Computed values

Formula  Functional  Remark  Pt-C distance in the transition state (breaking bond) [Å]  Net Bader charge on the adsorbate in the transition state [e]  Zero-point correction to the forward barrier [eV]
reaction Pt(CH3)(Cp)* → Pt(CH3)* + (Cp)* on Pt(111)  rev-vdW-DF2  the saddle has no imaginary mode on a rigid slab  3.06  0.10  -0.04